{"formula": "CH3CH2OH adsorbed on CH2CHCHCH2-precovered Mo(110) with 1.8 CH2CHCHCH2 per nm²", "case": "supercell area of 1.12 nm²", "xc": "rev-vdW-DF2", "minimum adsorbate–surface O–Mo distance [angstrom]": 2.33, "C–H bond distance in the adsorbate [angstrom]": 1.10, "length of the C–C bond in the adsorbed state [angstrom]": 1.51, "C–O bond distance in the adsorbate [angstrom]": 1.47, "O–H bond distance in the adsorbate [angstrom]": 1.01}